DFT results

gaseous Sc(acac)3, from the crystal with space group Pbca, 8 formula units per primitive cell, hypothetical packing copied from the V analogue
functional: rev-vdW-DF2
lowest ω_harm: 13 cm^-1

gaseous InC7H17O2, the monomer of In2(mmp)2(Me)4, from the crystal with space group P21/c, 2 formula units per primitive cell
functional: rev-vdW-DF2
lowest ω_harm: 24 cm^-1